Computed values

Formula, System, Theory, Remark, Result
Al replacing Hf in the TiN(001) / a-HfO2 / TiN(001) stack with 5.2 O atoms per nm² in excess, "3.1 Å from the electrode's outer plane at interface 1, in the amorphous HfO2, at a site bonded to 1 N + 7 O, 8.6×10¹³ per cm²", DFT-r2SCAN, one site in one model; the defect moves or rebonds away from this site, "electron transfer to the electrode from the defect (QTAIM/Bader), number of electrons -0.27; shortest bond length of the Al atom, to O 1.76 angstrom; Bader charge of the Al atom 2.60 e"
O interstitial in a TiN(001)/monoclinic ZrO2(010)/TiN(001) stack containing 5.5 additional O per nm², "4.3 Å from the electrode's outer plane at interface 1, in the monoclinic ZrO2, 9.2×10¹³ per cm²", DFT-r2SCAN, one site in one model; the defect moves or rebonds away from this site, "electron transfer to the electrode from the defect (QTAIM/Bader), number of electrons -0.96; Bader charge of the O atom -1.33 e; shortest bond length of the O atom, to Zr 2.08 angstrom"